PBE0-D3(BJ) predicts that the gas-phase reaction SnI3 → SnI2 + I has a Sn-I bond length to the leaving ligand in the reactant of 2.709 angstrom, a total bond order to the leaving ligand (Wiberg-Mayer analysis) of 0.98, an inverse compliance constant of the breaking bond of 131 N/m, a q_Bader(LG), reactant (LG = leaving group) of -0.35 e and a bond snapping energy (electronic, unrelaxed fragments) of 144 kJ mol⁻¹.
PBE0-D3(BJ) predicts that the gas-phase reaction SnH2I2 → SnH2I + I has a Sn-I bond length to the leaving ligand in the reactant of 2.676 angstrom, a total bond order to the leaving ligand (Wiberg-Mayer analysis) of 0.95, an inverse compliance constant of the breaking bond of 157 N/m, a q_Bader(LG), reactant (LG = leaving group) of -0.40 e and a bond snapping energy (electronic, unrelaxed fragments) of 293 kJ mol⁻¹.